Simulation summary

La5Nb2O12 (C2/m), +0.75% uniaxial strain along [100] by HSE06 hybrid DFT => calculated band gap E$_g$ 0.00 eV
Al$_5$Ni$_2$Hf (I4/mmm, #139), (001) in-plane biaxial strain of -3% by HSE12s => density of states N(E) averaged over approximately E$_F$ ± 0.2 eV 0.203 states/eV per atom